DFT results

| Compound | Symmetry | Method | Remark | Hole effective mass (harmonic mean over directions) [m_e] |
|---|---|---|---|---|
| Hg2BeMgTe4 | P3m1 | HLE17 | - | 0.243 |
| AlAu3O6 | P-1 | DFT (LDA) | doubtful | 1.975 |